{"formula": "a-InZnO (In:Zn = 2:1)", "case": "Zn atom (bonded to 4 O; 3.02 Å from the defect) at an O vacancy (charge +2; the missing O was bonded to 3 In; nearest metals In at 2.1 Å, In at 2.5 Å, In at 2.8 Å, Zn at 3.0 Å and Zn at 3.3 Å)", "xc": "HSE06 on r2SCAN geometries", "remark": "such values missed their lab check; a learned potential made the glass; includes a lasting rearrangement of the glass", "quadrupole coupling C_Q of ⁶⁷Zn [MHz]": 32.0}
{"formula": "free-standing 2H-WSe2 monolayer with an adsorbed Ca atom", "xc": "r2SCAN+rVV10", "remark": "not checked against measurements", "formation energy when neutral (from fcc Ca) [eV]": 1.16}
{"formula": "Si2H6 on Si0.5Ge0.5(100) whose Si–Ge dimers carry OH on Si and H on Ge, alternating sides along the row", "case": "intact molecule, surface coverage 0.82 nm^-2", "xc": "ωB97M-V//r2SCAN+rVV10", "remark": "not checked against measurements; one random arrangement of the alloy; at best metastable, as a reacted form is lower in r2SCAN+rVV10", "adsorption energy (negative if bound) [eV]": -0.57}
{"formula": "Hf0.5Zr0.5O2 (polar orthorhombic, No. 29) doped with Ge and Ti on 6.25% and 6.25% of the cation sites respectively", "case": "stress-free, one SQS (Hf14Zr14Ge2Ti2O64), homogeneous switching, polar layers become spacers and spacers become polar", "xc": "r2SCAN+rVV10", "remark": "not checked against measurements", "energy of the reversed state relative to the start, with the dopants left in place [meV per formula unit]": -2.3, "spontaneous polarization (half the charge switched along c) [μC/cm²]": 40.9}
{"formula": "gaseous W(CO)5(SMe2)", "case": "name: pentacarbonyl(dimethyl sulfide)tungsten", "xc": "binary-encounter-Bethe (BEB) theory on G0W0 levels//ωB97X-D3(BJ)", "remark": "not checked against measurements", "total electron-impact ionization cross section at 8 eV [Å²]": 0.269, "total electron-impact ionization cross section at 10 eV [Å²]": 1.57, "total electron-impact ionization cross section at 12 eV [Å²]": 2.96, "total electron-impact ionization cross section at 15 eV [Å²]": 5.22, "total electron-impact ionization cross section at 20 eV [Å²]": 11.6, "total electron-impact ionization cross section at 30 eV [Å²]": 21.3}
{"formula": "interstitial O in amorphous In-Ga oxide (In:Ga = 3:1)", "case": "mean over 3 sites with 3 In + 1 Ga around the defect's anion, Fermi level at the conduction band minimum, against ½O2", "xc": "HSE06", "remark": "a learned potential made the glass; not checked against measurements, and a related check on crystals missed", "formation energy (charge -2) [eV]": -0.31}
{"formula": "AlN:Ca,Hf (16.7 and 16.7 cat%, respectively), layered hexagonal structure with the layers fixed flat", "case": "εxx = εyy = -1% referred to the wurtzite phase's (0001) plane, one SQS realization, Al32Ca8Hf8N48", "xc": "r2SCAN+rVV10", "volume per cation site [Å³]": 21.76, "c/a ratio": 1.444, "mean in-plane stress (positive if tensile) [GPa]": -26.0}
{"formula": "a-GaZnO (Ga:Zn = 1:2)", "case": "O atom (neighbours Ga at 1.84 Å (which has 4 O), Zn at 1.91 Å (3 O), Zn at 1.92 Å (4 O); 3.41 Å from the defect) at an O vacancy (charge +2; the missing O was bonded to 1 Ga and 3 Zn; nearest metals Zn at 2.3 Å, Zn at 2.8 Å, Zn at 3.3 Å, Zn at 3.3 Å and Zn at 3.6 Å)", "xc": "r2SCAN with a full core hole", "remark": "such values missed their lab check; a learned potential made the glass; includes a lasting rearrangement of the glass", "shift of the onset of the O K-edge absorption (relative to the same atom without the defect) [eV]": 0.40, "shift of the centroid of the O K-edge absorption (relative to the same atom without the defect) [eV]": 0.18}
{"formula": "HfZrO4", "sg": "P2_1, No. 4", "case": "Sc_Hf, chemically ordered alloy", "xc": "r2SCAN", "distance from the Sc atom to its nearest neighbour, O (charge 0) [Å]": 2.10, "displacement of the Sc atom from the lattice site (charge 0) [Å]": 0.14}
{"formula": "ferroelectric orthorhombic HfO2", "case": "In_Hf, charge 0, spin 1/2, about C1 symmetry, nucleus: O with 3 Hf at 2.05 to 2.15 Å, 4.92 Å from the atom with the most spin", "xc": "DD-PBE0 on HSE06 geometries", "remark": "a lower, rearranged state exists; the electron may be partly the host's own", "isotropic ¹⁷O hyperfine coupling a [MHz]": -3.22, "axial ¹⁷O hyperfine coupling b (A∥ = a + 2b) [MHz]": -4.40, "quadrupole coupling eQVzz/h of ¹⁷O [MHz]": 1.20, "net spin on the atom (in its Voronoi cell) [electrons]": 0.025}
{"formula": "MoO2Cl2 adsorbate on a clean TiC(100) substrate", "case": "intact molecule, surface coverage 0.82 nm^-2", "xc": "rev-vdW-DF2", "remark": "the same calculation in r2SCAN+rVV10 missed its lab check", "adsorption energy (negative if bound) [eV]": -3.27}
{"formula": "tetragonal Ru2Al3", "sg": "I4/mmm, No. 139", "case": "Sb_Ru", "xc": "r2SCAN", "remark": "not checked against measurements", "solution energy (against bulk Sb and bulk Ru) [eV]": 3.35}
{"formula": "atomic hydrogen adsorbed on the Si-terminated (110) surface of Mo3Si with 8.9 preadsorbed carbon atoms per nm²", "case": "lateral cell area: 1.35 nm²", "xc": "optB88-vdW//rev-vdW-DF2", "remark": "the same calculation in rev-vdW-DF2 missed its lab check on clean surfaces; the surface itself rearranges; may include a further rebuilding of the surface", "formation energy (against H2(g)) [eV]": -0.63, "change in adsorption energy from the clean surface (positive if weaker) [eV]": -0.61}
{"formula": "surface-hydroxylated (0001) α-Al2O3 (areal density of bridging OH = 15.3 nm⁻²)", "case": "surface O atom (bonded to 2 Al, and to Ga of the adsorbate; accepting an H bond from O; 0.1 Å above the adsorbate-free surface's top heavy atom) beside the adsorbed product of the step O-H* + Ga2Cl6 → O-Ga2Cl5* + HCl, θ = 0.73 nm⁻²", "xc": "HSE06 ΔSCF on r2SCAN+rVV10 geometries", "remark": "its lab check passed, but had no case like this; the product may have lower forms", "core-level O 1s binding energy (from the vacuum level of the adsorbate-free surface, calibrated to one measured line) [eV]": 534.13, "core-level O 1s binding-energy shift (relative to the substrate's own line) [eV]": -0.02}
{"formula": "non-crystalline In–Ga–Zn oxide with [In]:[Ga]:[Zn] = 2:1:2", "case": "O atom (neighbours Zn at 1.95 Å (which has 4 O), Ga at 2.15 Å (5 O), In at 2.18 Å (6 O), In at 2.24 Å (6 O); 3.5 Å from the defect) at an O vacancy (charge 0; the missing O was bonded to 2 Ga and 1 Zn; nearest metals Ga at 1.3 Å, Zn at 1.9 Å, Ga at 2.7 Å, Zn at 2.8 Å and In at 3.4 Å)", "xc": "LAK ΔSCF on r2SCAN geometries", "remark": "not checked against measurements; a learned potential made the glass; includes a lasting rearrangement of the glass", "core-level O 1s binding-energy shift (relative to its element's mean in the defect-free film) [eV]": -0.02}
{"formula": "diamond cubic Si", "sg": "Fd-3m, No. 227", "case": "(Ga_Si–Ni_i) defect complex, charge 0, spin 1/2, about Cs symmetry, nucleus: Si with 1 Ni at 2.31 Å and 4 Si at 2.35 to 2.46 Å, 2.31 Å from the atom with the most spin", "xc": "DD-PBE0 on HSE06 geometries", "remark": "the isotropic part lacks core polarization", "isotropic ²⁹Si hyperfine coupling a [MHz]": -6.92, "axial ²⁹Si hyperfine coupling b (A∥ = a + 2b) [MHz]": -9.24}